DFT results

1. orthorhombic TbOsSi2 (space group Cmcm, no. 63), spin polarisation off: DFT-PBE shear modulus G 68 GPa, Young's modulus E 174 GPa
2. BaZn(CO3)F2 (space group P63/m): DFT (r2SCAN) calculated energy gap 5.79 eV
3. monoclinic Li2V3O7 (space group C2/m, no. 12): r²SCAN+U formation energy from the elements -2.37 eV/atom
4. AgHgAsTe3 (space group Cc), temperature: 300, doping: 20: scattering in proportion to the density of states in r²SCAN with spin-orbit coupling n-type Seebeck coefficient S (n = 10²⁰ cm⁻³, T = 300 K, scattering rate ∝ DOS) -46 μV/K, thermoelectric power for 10²⁰ holes/cm³ at 300 K in the DOS scattering model 26 μV/K
5. orthorhombic La4O4Se3 (space group Amm2, no. 38): an optimally tuned hybrid (PBE-based) tuned short-range exact-exchange admixture 29.8 %, spread of the Wannier function used for tuning 2.70 Å²
6. rhombohedral cesium lead fluoride: GW (G0W0@HSE06) calculated energy gap 6.68 eV
7. orthorhombic nickel carbodiimide (space group Pnnm, no. 58): r²SCAN linear response, mean field mean-field Néel temperature T_N from linear-response theory 217 K
8. KNaV2N4 (space group Pmma): r²SCAN+rVV10 mean atomic volume 13.5 Å^3/atom
9. orthorhombic FePt3O6 (space group Cmmm, no. 65): r²SCAN+U largest atom-resolved magnetic moment 3.54 μ_B, saturation magnetisation μ_0M_s 0.00 T, energy gain of the FM state over the most stable alternative spin configuration -4.4 meV per magnetic atom
10. tetragonal ScAgSn2 (space group P4/mmm, no. 123): DFT (r2SCAN) ρ 7.50 g/cm^3, decomposition energy (negative if stable) 55 meV atom⁻¹, energy of cohesion 3.67 eV/atom, density of states at the Fermi level 0.44 per eV per atom
11. LiScSe2 (space group P42/mmc): r²SCAN+D4 formation energy from the elements -1.81 eV/atom
12. monoclinic MgMnSi2N4 (space group Pc, no. 7): DFT-PBE mean atomic volume 10.8 Å^3/atom
13. monoclinic potassium tetrachloroferrate(III) (space group C2, no. 5): r²SCAN+U+rVV10 largest atom-resolved magnetic moment 3.89 μ_B, saturation magnetisation μ_0M_s 0.00 T, energy gain of the FM state over the most stable alternative spin configuration -5 meV per magnetic atom
14. tetragonal NiMnTeO6 (space group P4_2nm, no. 102): r²SCAN+U largest atom-resolved magnetic moment 2.75 μ_B, saturation magnetisation μ_0M_s 0.63 T, energy gain of the FM state over the most stable alternative spin configuration 12 meV per magnetic atom
15. tetragonal NaNbN2 (space group I4_1/amd, no. 141): hybrid DFT (HSE06) calculated direct band gap 0.50 eV
16. α-platinum dioxide (space group P-3m1, no. 164): HSE06+D3 mean atomic volume 11.3 Å^3/atom